With r²SCAN, we obtain for Ba₂GeO₄ (dibarium germanate) (Ama2) (remark: doubtful) a harmonic mean of the directional hole effective masses of 2.441 m₀. With PBEsol+D3, we obtain for AuSr₂P (Fm3̄m) a harmonic mean of the directional hole effective masses of 0.146 m₀, a VRH shear modulus G of 32.44 GPa, an E_VRH of 80.96 GPa, a C11 of 113.5 GPa and a C12 of 23.49 GPa. Calculations on YBiF₆ (Fm3̄m) with optB88-vdW (remark: doubtful) yield a harmonic mean of the directional hole effective masses of 0.770 m₀. Calculations on Al₂CO (aluminium monoxycarbide) (P4̄m2) with LMBJ yield a harmonic mean of the directional hole effective masses of 0.772 m₀. With LDA, we obtain for Na₂AsF₅ (I4mm) a harmonic mean of the directional hole effective masses of 2.716 m₀. Calculations on Mg2HgZnS4 (I-42m) with GGA-PBEsol yield a harmonic mean of the directional hole effective masses of 0.436 m₀, a VRH shear modulus G of 20.49 GPa, an E_VRH of 55.45 GPa, a C11 of 79.99 GPa, a C12 of 56.58 GPa and a C13 of 54.34 GPa. Calculations on Cd2Ge2PAs3 (C2) with AK13 yield a harmonic mean of the directional hole effective masses of 0.159 m₀. With AM05, we obtain for BiYK₂S₄ (P2/m) (remark: doubtful) a harmonic mean of the directional hole effective masses of 0.640 m₀. Calculations on CdLi₂SiSeSTe₂ (Cm) with LDA (remark: doubtful) yield a harmonic mean of the directional hole effective masses of 0.664 m₀. Calculations on AlSiSe (R-3m) with OFR2 yield a harmonic mean of the directional hole effective masses of 0.403 m₀. With rVV10, we obtain for Pb₂CoI₆ (C2/m) a harmonic mean of the directional hole effective masses of 1.023 m₀, a VRH shear modulus G of 4.74 GPa, an E_VRH of 12.79 GPa, a largest on-site spin moment of 2.411 Bohr magnetons and a ν_H of 0.350. Calculations on GaAuHf (F4̄3m) with GGA-PBEsol yield a harmonic mean of the directional hole effective masses of 0.735 m₀, a VRH shear modulus G of 55.80 GPa, an E_VRH of 147.4 GPa, a C11 of 186.6 GPa and a C12 of 111.9 GPa. Calculations on AuRbO₂ (C2/m) with r²SCAN yield a harmonic mean of the directional hole effective masses of 1.522 m₀ and an optical transition energy (median) of 6.311 eV. With r²SCAN+D4, we obtain for MgBa₂F₆ (P3̄m1) a harmonic mean of the directional hole effective masses of 1.734 m₀. With r²SCAN, we obtain for MoLuO₄I (C2/m) (remark: doubtful) a harmonic mean of the directional hole effective masses of 0.773 m₀. With LDA, we obtain for Mo₂SSeTe₂ (R3m) a harmonic mean of the directional hole effective masses of 0.948 m₀, a VRH shear modulus G of 38.71 GPa, an E_VRH of 93.99 GPa, a C11 of 177.4 GPa and a C12 of 44.98 GPa.